DFT results

When C$_{14}$H$_{18}$Cl$_2$N$_2$S$_2$ (space group P2$_1$/c, no. 14) is calculated with r2SCAN+rVV10, the cell volume per atom is 10.9 Å³ per atom. When Bi$_4$Ti$_3$Y (space group Fmmm, no. 69) is calculated with r2SCAN meta-GGA, the cell volume per atom is 23.6 Å³ per atom. We ran r2SCAN meta-GGA on Ge$_4$IrLa$_2$Pt$_3$ (space group P$\bar{4}$m2, no. 115) and found that its cell volume per atom is 19.2 Å³ per atom. We ran r2SCAN meta-GGA on O$_6$P$_2$Rb$_2$Sr (space group C2/m, no. 12) and found that its cell volume per atom is 16.8 Å³ per atom.